Compound, Space group, System, Theory, Remark, Result
AuAlS2, P2/c, +0.75% uniaxial strain along [001], DFT-r2SCAN, -, elastic strain energy 0.397 meV/atom; applied uniaxial stress (σ > 0 for tension) 0.893 GPa
Sr3GeO, Pm-3m, on the lattice of Ca3GeO, DFT-HSE06, -, theoretical band gap 0.0 eV
IrRh7, Fm-3m, -, DFT-r2SCAN, -, crystallographic density D_x 13.75 g/cm3; average nearest-neighbor distance ⟨d_NN⟩ 2.691 Å; unit-cell parameter a 7.610 Å; average Rh-site bond length (12 nearest neighbors) 2.691 Å
orthorhombic Ti2Ta2CN, Imm2, -, DFT-HSE06, doubtful: it includes the strain energy of another functional's geometry, formation energy from the elements -0.9 eV per atom